Simulation summary

LuAsSe in Pnma, orthorhombic
functional: r2SCAN
compression modulus: 83 GPa

Nb-W-Mn compound Nb<sub>6</sub>WMn in I4/mmm, tetragonal
functional: r2SCAN
compression modulus: 168 GPa

ThCr2Si2-type LaCo<sub>2</sub>Si<sub>2</sub>
functional: r2SCAN
compression modulus: 109 GPa

Y-Mg-Pt-Au compound Y<sub>3</sub>Mg<sub>3</sub>Pt<sub>2</sub>Au in P-62m, hexagonal
functional: r2SCAN
compression modulus: 86 GPa

Ti-Co-Ga compound TiCo<sub>3</sub>Ga<sub>2</sub> in P-3m1, trigonal
functional: r2SCAN
compression modulus: 176 GPa

Zn<sub>4</sub>Be<sub>3</sub>Si<sub>3</sub>O<sub>12</sub>S in P-43n, cubic
functional: r2SCAN
compression modulus: 136 GPa

BaVO<sub>3</sub> (barium vanadium oxide) in C222<sub>1</sub>, orthorhombic
functional: r2SCAN+U
compression modulus: 122 GPa

type-I clathrate Sn in Pm-3n
functional: r2SCAN
compression modulus: 37 GPa
lab value: Sn (I41/amd): bulk modulus 53 GPa

Sc-Pt-Cu compound ScPtCu<sub>2</sub> in I4/mmm, tetragonal
functional: r2SCAN
compression modulus: 152 GPa

La-Pd-In compound La<sub>3</sub>Pd<sub>2</sub>In<sub>9</sub> in Immm, orthorhombic
functional: r2SCAN
compression modulus: 65 GPa

Mn3Fe4V6O24 in P-1
functional: r2SCAN+U
compression modulus: 100 GPa

Sr2MnGaTe5 in Cmc21, No. 36
functional: r2SCAN+rVV10
compression modulus: 28 GPa

VCrAl in I4mm
functional: r2SCAN
compression modulus: 120 GPa

MnGe<sub>2</sub> (manganese germanide) in I4/mcm, tetragonal
functional: r2SCAN
compression modulus: 88 GPa

Co-Ag-Zn compound Co<sub>2</sub>AgZn<sub>9</sub> in P4/mmm, tetragonal
functional: r2SCAN
compression modulus: 114 GPa

Zr-Ni-Ga-Al compound Zr<sub>2</sub>Ni<sub>4</sub>GaAl in P-3m1, trigonal
functional: r2SCAN
compression modulus: 163 GPa

Cs<sub>2</sub>GeSe<sub>4</sub> in C2/m, monoclinic
functional: r2SCAN+rVV10
compression modulus: 16 GPa

BaCaNi3Ge2 in Pmma
functional: r2SCAN
compression modulus: 64 GPa

SrSc<sub>2</sub>S<sub>4</sub> (strontium scandium sulfide) in Pnma, orthorhombic
functional: r2SCAN
compression modulus: 75 GPa

Ru2HfAl in P4/mmm
functional: r2SCAN
compression modulus: 212 GPa

Ba<sub>2</sub>Pt<sub>3</sub>AgGe<sub>4</sub> (barium platinum silver germanide) in P-4m2, tetragonal
functional: r2SCAN
compression modulus: 93 GPa

Sr-Pd-Sn compound Sr<sub>2</sub>Pd<sub>6</sub>Sn in C2/m, monoclinic
functional: r2SCAN
compression modulus: 97 GPa

Fe8O9 in P-1
functional: r2SCAN+U
compression modulus: 157 GPa

Ca<sub>3</sub>Y<sub>3</sub>MgTe<sub>8</sub> (calcium yttrium magnesium telluride) in R-3m, rhombohedral
functional: r2SCAN+rVV10
compression modulus: 46 GPa